Compound, Case, Theory, Remark, Combined adsorption energy E_ads of both molecules in the pre-reaction complex (negative if favourable) [eV], Overall reaction energy (isolated reactants to isolated products) [eV], Energy of the separated products relative to the separated reactants for the best site found [eV], E(adsorbed products) − E(separated reactants) [eV]
"SiO2(101) (α-cristobalite, 4.9 Cl/nm²)", "etch step (*O)3SiCl + HF(g) + NH3(g) → (*O)2SiClF + *OH + NH3(g) (HF breaking the Si-O back bond, with NH3 as the proton's relay), cell area 1.63 nm²", RPBE//r2SCAN+rVV10, not checked against measurements, -0.27, 0.56, 0.07, 0.47